| crystal | space group | case | functional | lattice constant a [Å] | lattice constant b [Å] | lattice constant c [Å] | density [g/cm³] | mean distance to the nearest neighbour [Å] | shortest distance from Sn to its first shell of neighbours [Å] |
|---|---|---|---|---|---|---|---|---|---|
| monoclinic ZrSnGe$_2$Si$_2$N$_8$ | Pm | -3% equibiaxial strain in (010) | PBE | 8.020 | 3.189 | 8.057 | 4.854 | 1.814 | 1.995 |